With DFT-r2SCAN, we obtain for an Al_Y center in C-type Y2O3 (-1 charge state, C1 symmetry, close to C2) a mean separation of the defect's aluminum atom from 4 neighbouring oxygen atoms of 1.860 Å and a total spin magnetic moment of 1 μ_B.
With PBEsol at r2SCAN's lattice, we obtain for an Al_La-Ge_La pair in hexagonal La2O3 (defect charge -1, near-Cs geometry, strictly C1) a mean separation of the defect's aluminum atom from 4 neighbouring oxygen atoms of 1.810 Å.